r²SCAN+rVV10 predicts that an O atom (in OH; bonded to H, and to 2 La of the surface; accepting an H bond from O) of reacted H2O2 (split into 2 × OH (on La)) on clean h-La₂O₃(0001) surface (coverage 0.83 per nm²) (remark: other products may be lower) has a d_O-H of 0.96 Å, a length of the shortest bond from oxygen to surface lanthanum of 2.64 Å, a maximum O–La bond distance to the substrate of 2.66 Å, an accepted H-bond length (H···acceptor, O donor) of 1.67 Å and a height z (z = 0 at the top heavy atom of the adsorbate-free surface) of 1.4 Å.

RPBE at r²SCAN's lattice gives Li on Al's site next to Si on Al's site in wurtzite AlN (space group P63mc) (charge 0, C1 symmetry, local vibrational mode: the 2nd highest of 2, mainly a stretch of N-Li, in a phonon gap) (remark: its lab check passed, but had no case like this) a harm. freq. of 595 cm^-1.

r²SCAN on HSE06 geometries predicts that Al on Hf's site next to interstitial Cu in monoclinic HfO2 (space group P21/c) (charge +1, spin 1/2, about C1 symmetry, nucleus: Hf with 7 O at 2.07 to 2.22 Å and 1 Cu at 2.69 Å, 2.69 Å from the atom with the most spin) has a local spin population from Voronoi analysis of -0.005 electrons.

HSE06 on r²SCAN geometries gives germanium on the arsenic sublattice at the As-core 90° Shockley partial dislocation in gallium arsenide (space group F-43m, cubic) (Burgers vector 1/6⟨112⟩, line along ⟨110⟩, glide plane (111), core structure: glide set, with the double-period reconstruction, one defect per 16.0 Å of line) (remark: not checked against measurements) a lowest-formation-energy charge state in the dislocation core, EF at midgap of -1 e and a lowest-formation-energy charge state in the bulk crystal, EF at midgap of -1 e.

r2SCAN meta-GGA gives an O atom (bonded to 1 Ga and 3 Zn; 3.20 Å from the defect) at an O vacancy (charge +2; the missing O was bonded to 1 In, 1 Ga and 2 Zn; nearest metals Zn at 2.1 Å, Zn at 2.3 Å, Ga at 2.3 Å, In at 2.6 Å and Ga at 2.9 Å) in amorphous multicomponent oxide with In, Ga and Zn cations in a mole ratio of 1:1:4 (remark: not checked against measurements; a learned potential made the glass; without the cell's charged background, about 0.2 eV higher per unit of positive charge; with the core hole its sign may differ) an O 1s binding energy shift in the initial-state approximation, relative to the O mean in the pristine film of 0.47 eV and an O 1s BE shift (initial state only, same atom, defective minus pristine) of -0.01 eV.

HSE06 hybrid DFT predicts that In on Ga's site next to interstitial Ga in β-Ga2O3 (space group C2/m) (in its lowest form at each charge) (remark: not checked against measurements) has a hydrostatic strain-induced shift in formation energy for charge state q = +1 at ΔV/V = -1.5%, with EF at the valence band maximum of 496 meV, a hydrostatic strain-induced shift in formation energy for charge state q = +1 at ΔV/V = +1.5%, with EF at the valence band maximum of -496 meV, a change in defect formation energy at -2% biaxial strain in the (001) plane for charge state +1, with the Fermi level at the VBM of 738 meV, a change in defect formation energy at +2% biaxial strain in the (001) plane for charge state +1, with the Fermi level at the VBM of -710 meV, a strain-induced shift in formation energy for charge state q = +1 with EF at the valence band maximum, uniaxial stress along [100], ε = -1% of 125 meV and a strain-induced shift in formation energy for charge state q = +1 with EF at the valence band maximum, uniaxial stress along [100], ε = +1% of -125 meV.

r²SCAN+rVV10//rev-vdW-DF2 gives the reaction Ru(cymene)(tmm)* → Ru(cyclo[C(CH(CH3)2)CHCHC(CH2)CHCH])(tmm)* + H* on Ru(0001) precovered with 7.5 NH per nm² (1.59 nm² cell, cymene: p-cymene, tmm: trimethylenemethane) (remark: the same calculation in rev-vdW-DF2 missed its lab check on clean surfaces' barriers; the layer has a lower arrangement that the search missed) an Ea from the adsorbed reactant of 0.43 eV.

HSE06 ΔSCF on r²SCAN+rVV10 geometries gives a Hf atom (in a molecule with no bond to the surface; bonded to 3 N and 5 C) of intact adsorbed HfCp(NMe2)3 on clean MgO(100) (coverage 0.71 per nm²) (remark: its lab check passed, but had no case like this; its calibration, in a metal, may not carry over; less sure for a transition metal in a compound) a binding energy Eb of the hafnium 4f7/2 level with respect to the vacuum level of the surface without adsorbates (calibrated to one measured line) of 20.86 eV.

transition-state theory on RPBE with r²SCAN+rVV10's prefactor gives a lead adatom on niobium (110) (remark: the same calculation in r2SCAN+rVV10 missed its lab check on barriers; only a scale, as the barrier is under 3 kT) a jump rate per path along the easiest diffusion direction at 400 °C of 6.5e+10 s⁻¹.

RPBE//r²SCAN+rVV10 gives the reaction SiCl4(g) → SiCl3* + Cl* (dissociative adsorption; SiCl3 goes to the Ge atom and Cl to the Sn atom) at neighbouring atoms of two dimers in one row (bare Ge and bare Sn) on otherwise H-terminated Ge(001)-(2×1) (2.56 nm² cell) (remark: r2SCAN+rVV10 missed its lab check on barriers; a lower path may exist) an activation energy from the adsorbed state of 0.48 eV, a transition-state energy relative to the separated reactants of 0.86 eV, a reverse barrier height with respect to an intermediate of 1.51 eV and an overall energy barrier (largest rise from any state to a later one) of 0.86 eV.

LC-ωPBE-D3(BJ)/SMD//B3LYP-D4 predicts that NH₃-promoted aqueous hydrolysis of the Si–H bond in a Si(SiH₃)F₂-H cluster representing silicon (3 further explicit waters, etchant at 1 mol/L, associative path) (remark: this method missed its lab check) has a ΔG‡(25 °C, largest rise from reactants or any earlier minimum) of 65.2 kJ/mol and a log10 of the per-bond transition state theory rate in s⁻¹ at 25 °C in 1 M etchant of 1.4.

rev-vdW-DF2 gives the reaction HI* → H* + I* on Si-terminated Mo3Si(110) precovered with 6.7 I per nm² (1.35 nm² cell) (remark: this method missed its lab check on clean surfaces' barriers) an Ea from the adsorbed reactant of 0.44 eV and an ETS − E(separately adsorbed products) of 0.66 eV.

DFT-LDA predicts that polar orthorhombic (Pca21) ZrO2 with Ho on 6.25% of the cation sites and compensating vacancies on 1.56% of the O sites (stress-free, one quasi-random Zr30Ho2O63 cell) (remark: not checked against measurements) has an a-axis length of 5.221 Å, a b-axis lattice constant of 5.031 Å and a lattice constant c of 5.059 Å.

HSE06 hybrid DFT predicts that Ga_Hf–N_O in ordered Hf₀.₅Zr₀.₅O₂ (space group Pc, monoclinic) (an ordered alloy, in its lowest form at each charge) (remark: not checked against measurements) has a lowest principal elastic dipole moment at charge +2 and EF = Ev (positive sign: defect expands the lattice) of -3.1 eV, a second-largest principal value of the elastic dipole tensor Pij at q = +2 with the Fermi level at the valence band edge (positive sign for expansion) of 5.4 eV and a P1 in the +2 charge state for EF = Ev (elastic dipole principal values ordered P1 ≥ P2 ≥ P3, positive for dilatation of the crystal) of 10.2 eV.

r2SCAN meta-GGA predicts that an ordered alloy with Li on 1 of 16 Cu sites in Cu (space group Fm-3m) (neutral Cu15Li cell of symmetry Im-3m, in tension along [110], other stresses relaxed) has a strain energy at 8.8% tensile strain of 22.0 meV atom⁻¹ and a strain energy at 10% tensile strain of 25.8 meV atom⁻¹.

HSE06 ΔSCF on r²SCAN+rVV10 geometries gives a C atom (in C2H6N; bonded to 3 H and N; C-N 1.42 Å) of the adsorbed product of the step Hf(NMe2)4 → Hf(NMe2)3* + NMe2* on bare wurtzite ZnO(10-10) (coverage 0.75 per nm²) (remark: not checked against measurements; the product may have lower forms) a core-level shift of C 1s, referenced to C bonded to 3 H and N in isolated Hf(NMe2)4, mean of 8 such atoms of -0.56 eV.

HSE06-D3//r²SCAN+rVV10 gives H₂O₂ adsorbed on α-cristobalite SiO₂(101) with 4.9 F per nm² (coverage 0.61 per nm², intact) (remark: not checked against measurements) an energy of adsorption, negative when adsorption is favorable of -0.31 eV.

PBEsol on HSE06 geometries predicts that Mg_C–O_C in diamond (carbon) (charge +2, spin 1, about C3v symmetry, nucleus: Mg with 1 O at 1.77 Å and 11 C at 1.87 to 2.57 Å, part of the defect, 1.87 Å from the atom with the most spin) has a magnesium-25 quadrupole coupling constant eQV_zz/h of -2.81 MHz and a local spin population from Voronoi analysis of 0.122 electrons.

HSE06 on r²SCAN geometries gives an O atom (bonded to 1 In, 2 Ga and 1 Zn; to 1 In, 1 Ga and 2 Zn without the defect; 3.15 Å from the defect) at an O vacancy (charge +2; the missing O was bonded to 2 In and 1 Ga; nearest metals Ga at 2.3 Å, In at 2.5 Å, Zn at 2.6 Å, In at 2.9 Å and Zn at 3.2 Å) in InGaZnO₄ quenched into the amorphous state at 3 K ps⁻¹ (remark: such values missed their lab check; a learned potential made the glass; includes a lasting rearrangement of the glass) a NQCC C_Q for ¹⁷O of 2.92 MHz.

r2SCAN meta-GGA predicts that an In atom (bonded to 6 O; 3.84 Å from the defect) at an O vacancy holding two H (charge +2; as one H on metal and a hydroxyl; the missing O was bonded to 4 In; nearest metals In at 2.1 Å, In at 2.2 Å, In at 2.5 Å, In at 2.6 Å and Ga at 3.6 Å) in amorphous In-Ga oxide (In:Ga = 2:1) (remark: not checked against measurements; a learned potential made the glass; without the cell's charged background, about 0.2 eV higher per unit of positive charge; with the core hole its sign may differ) has an In 1s binding energy shift in the initial-state approximation, relative to the In mean in the pristine film of -0.25 eV and an In 1s BE shift (initial state only, same atom, defective minus pristine) of 0.03 eV.

r2SCAN meta-GGA gives a Ga atom (neighbours O at 1.82, 1.82 and 1.94 Å; H at 1.63 Å; nearest metal In at 3.10 Å; 1.63 Å from the defect) at an O vacancy holding one H (charge +1; as H on metal; the missing O was bonded to 1 In and 2 Ga; nearest metals Ga at 1.7 Å, Ga at 2.2 Å, In at 2.3 Å, In at 3.0 Å and Zn at 3.4 Å) in amorphous multicomponent oxide with In, Ga and Zn cations in a mole ratio of 2:1:1 (remark: not checked against measurements; a learned potential made the glass; without the cell's charged background, about 0.2 eV higher per unit of positive charge; with the core hole its sign may differ) a Ga 1s binding energy shift in the initial-state approximation, relative to the Ga mean in the pristine film of 0.19 eV and a Ga 1s BE shift (initial state only, same atom, defective minus pristine) of 0.39 eV.

binary-encounter-Bethe (BEB) theory on Hartree-Fock orbitals with an ωB97M-V threshold gives gaseous MoEtCl4 (name: tetrachloro(ethyl)molybdenum) (remark: not checked against measurements) a Maxwell-averaged electron ionisation rate coefficient ⟨σv⟩ at Te = 2 eV of 3.4e-16 m³/s and a Maxwell-averaged electron ionisation rate coefficient ⟨σv⟩ at Te = 3 eV of 3.3e-15 m³/s.

r2SCAN meta-GGA predicts that a freestanding (111) thin film (t = 1.24 nm) of titanium disilicide (space group Fddd, orthorhombic) (with a the shortest axis and c the longest, 20 atomic layers, both faces Si-terminated and cut 0.28 Å above the next Si layer, with 4.4 N atoms/nm² adsorbed in an ordered layer on the top face, 300 K, current along [10-1]) (remark: not checked against measurements; for the clean film: partly reconstructed from the ideal cut) has a ballistic conductance relative to the clean film along the same crystal direction of 0.909.

r2SCAN meta-GGA predicts that cobalt disilicide (space group Fm-3m, cubic) (fluorite-type structure, in shear on (110) along [001], other stresses relaxed) (remark: the structure may change to another form before the highest stress; past the first instability in r2SCAN) has a minimum Si–Si distance at maximum stress among atoms that are neighbors in the unstrained crystal of 2.42 Å, a longest Si–Si bond length at peak stress (bonds as defined in the unstrained crystal) of 3.25 Å, a shortest Co–Si bond length at peak stress among bonds present in the unstrained crystal of 2.3 Å and a length of the longest original Co–Si bond at the stress maximum of 2.52 Å.